Compound & Symmetry & Case & Functional & Result \\
\hline
GaAl2As3 & P3m1 & - & GGA-PBEsol & theoretical density 4.218 g/cm3; average nearest-neighbour interatomic distance 2.457 Å; cell parameter a 4.014 Å; c lattice constant 9.830 Å; average distance from the As site to its 4 nearest neighbors 2.458 Å \\
Mo3N4W & P-6m2 & - & MACE-MPA-0 (machine-learned potential) & average volume per atom 9.9 Å³/atom \\
Mo2NbTa & Fm-3m & - & r²SCAN & minimum optical phonon frequency ω_min at the Γ point (imaginary modes negative) 187.2 cm-1; λ 0.273; electronic mean free path at T = 300 K 15.69 nm \\
NaInO2 (sodium indate) & R-3m & uniaxial [0001] strain of -2.25% & GGA-PBEsol & incompressibility 106 GPa \\